Computed values

Crystal	Symmetry	Case	Method	Remark	Result
L12 PtCu3	-	Zr_Cu center, substituted fraction x = 1/24	PBEsol	-	ΔE_sub -1.69 eV
Sc8CuC4 (scandium copper carbide)	P-1, no. 2	Mg_Sc center (site 1 of 2), substituted fraction x = 1/16	PBEsol	doubtful: it relaxed to a cell whose proportions differ from the given one's by over 8%	mean density of states in a window of roughly ±0.4 eV centred on E_F 0.740 states/eV per atom
CaNi4O8 (calcium nickel oxide)	R-3m, no. 166	Cu_Ni center (site 1 of 2), substituted fraction x = 1/8	PBEsol	doubtful	ΔE_sub 0.93 eV
double perovskite La2NiRuO6	-	-	PBE0	doubtful	calculated largest spacing between adjacent energy levels near the Fermi level 2.558 eV